Simulation summary

compound, symmetry, system, method, result
Ni-Cu compound Ni7Cu3, "C2/m, No. 12", "(100) facet, 12.3 Å thick", HSEsol, density of states within about 0.2 eV of the Fermi level 0.215 states/eV per atom; spin polarisation near the Fermi level 16.93 %; largest spin moment on one atom 0.899 μB
strontium magnesium vanadium oxide Sr3MgV2O9, "P-3m1, No. 164", "point defect Si_V, substitution level 1/6", hybrid DFT (HSE06), calculated widest gap near the Fermi level 1.637 eV; calculated gap between filled and empty levels 0.658 eV; net spin moment of the cell 1 μB; largest spin moment on one atom 0.161 μB